According to PBEsol, AgIrCu in P4/nmm has a N(E) within ~0.2 eV of E_F of 0.888 states/eV per atom, a polycrystalline shear modulus in the Voigt-Reuss-Hill approximation of 62.20 GPa, a VRH Young's modulus of 169.1 GPa, an elastic stiffness constant C11 of 297.2 GPa, an elastic stiffness constant C12 of 162.4 GPa and an elastic stiffness constant C13 of 171.7 GPa. At the PBEsol level, KCaBiI6 in P312 shows a hole eff. mass (directional harmonic avg.) of 2.244 m₀, a polycrystalline shear modulus in the Voigt-Reuss-Hill approximation of 3.59 GPa, a VRH Young's modulus of 9.64 GPa, an elastic stiffness constant C11 of 20.06 GPa and an elastic stiffness constant C12 of 11.47 GPa. According to HSE06, Ca4Co in No. 221 has an enthalpy of formation of 0.32 eV/atom. At the PBEsol level, ZnPbSn2P3Sb in No. 1 ((100)-plane biaxial strain: +1%) shows a ΔE vs. the undeformed cell of 0.645 meV atom⁻¹ and a mean in-plane stress (negative in compression) of 0.374 GPa.